Simulation summary

When an O atom (neighbours Ga at 1.81 Å (which has 4 O), Ga at 1.85 Å (4 O), In at 2.18 Å (5 O); 3.27 Å from the defect) at an O vacancy holding one H (charge +1; as H on metal; the missing O was bonded to 1 In and 2 Ga; nearest metals Ga at 1.6 Å, In at 2.3 Å, Ga at 2.7 Å, Ga at 2.9 Å and Ga at 3.2 Å) in amorphous In-Ga oxide (In:Ga = 1:5) is calculated with HSE06 on r²SCAN geometries (remark: such values missed their lab check; a learned potential made the glass; includes a lasting rearrangement of the glass), the quadrupole coupling C_Q of ¹⁷O is 6.20 MHz and the field-gradient asymmetry η is 0.35. When HfO2:S in the polar Pca21 orthorhombic phase, 3.12% anion-site substitution (stress-free, Hf32O62S2 cell, single domain, axis 1 the long one and 3 along the polarization as counted from fluorite) is calculated with r²SCAN+rVV10 (remark: not checked against measurements), the elastic constant C11 is 404 GPa, the elastic constant C22 is 385 GPa, the elastic constant C33 is 368 GPa, the elastic constant C23 is 131 GPa, the elastic constant C13 is 116 GPa and the elastic constant C12 is 165 GPa. When the N recoil in Si2N2O (sinoite structure, axes c < b < a, bonded to 3 Si, 200-atom cell at 0 K, kicked about 3° off [-100], 76° from pointing at a bonded neighbour, on a line that passes 0.2 Å from the N atom 3.9 Å ahead, one trajectory after a recoil of 18.8 eV) is calculated with r²SCAN molecular dynamics, the kinetic energy of the struck atom (at 27.24 fs) is 2.21 eV, the kinetic energy of the struck atom (at 39.48 fs) is 0.34 eV, the kinetic energy of the struck atom (at 59.79 fs) is 0.81 eV, the kinetic energy of the struck atom (at 86.94 fs) is 1.39 eV, the kinetic energy of the struck atom (at 131.38 fs) is 0.46 eV and the kinetic energy of the struck atom (at 194.34 fs) is 0.27 eV. We ran RPBE + harmonic transition-state theory on rescaled r²SCAN geometries and vibrations on Br_{i} migration in Ti5Si3 in P6_3/mcm (in the fastest direction, along [001], under 1 bar of Br2, as if the solution stayed dilute and no compound formed) (remark: not checked against measurements; one saddle of the network is mostly a move of host atoms, with an assumed prefactor) and found that its log10 of the permeability in atoms/(m s) (100 °C) is -22.5, its log10 of the permeability in atoms/(m s) (400 °C) is -5.2 and its log10 of the permeability in atoms/(m s) (800 °C) is 2.9. We ran rev-vdW-DF2 on the CH3 adsorbate on the CoAl(110) slab with mixed Al–Co termination and a pre-existing adlayer of 3.3 CH2CHCH2 units per nm² (0.91 nm² cell) and found that its shortest bond from adsorbate C to surface Co is 2.19 Å, its shortest bond from adsorbate C to surface Al is 2.20 Å and its longest C-H bond length within the adsorbate is 1.13 Å. When an O atom (bonded to 2 In and 1 Zn; 3.44 Å from the defect) at an O vacancy (charge +2; the missing O was bonded to 1 Ga and 3 Zn; nearest metals Zn at 2.2 Å, Ga at 2.2 Å, Zn at 2.2 Å, Zn at 2.6 Å and Ga at 3.2 Å) in amorphous In-Ga-Zn oxide (In:Ga:Zn = 2:1:3) is calculated with LAK on r²SCAN geometries (remark: such values missed their lab check; a learned potential made the glass; includes a lasting rearrangement of the glass), the quadrupole coupling C_Q of ¹⁷O is 4.68 MHz. When an N vacancy near the interface of Si3N4 on Si(001) (0.5 Å into the Si from interface 2, total charge +1, reaction: among the atoms of the N vacancy + H2, a step that breaks Si-Si and H-H and forms Si-H, Si-H and Si-H) is calculated with HISS (remark: one path at one site in one model; a more direct path may be much lower; not checked against measurements), the forward barrier is 0.47 eV and the reverse barrier is 1.64 eV. When one excess Ta atom in hydrogenated a-SiN at 20 at.% H (charge 0, mean over cells' lowest sites) is calculated with HSE06 on r²SCAN geometries (remark: not checked against measurements; the glass is a bond-switching model; the glass settled further in some cells), the solution energy (against a free Ta atom) is -5.70 eV.